crystal  system  method  proportion of the orbital vacated on vertical ionisation lying outside the occupied shells of the free atoms [%]  rms radius of the hole orbital for vertical ionization [Å]
gaseous Si(NMe2)2(OMe)  name: bis(dimethylamido)(methoxo)silicon  ωB97M-V//ωB97X-D3(BJ)  5  1.8
gaseous Ta(SiMe3)F4  name: tetrafluoro(trimethylsilyl)tantalum  ωB97M-V//ωB97X-D3(BJ)  5  1.9
gaseous In(SiMe3)Cl2  name: dichloro(trimethylsilyl)indium  ωB97M-V//ωB97X-D3(BJ)  4  2.5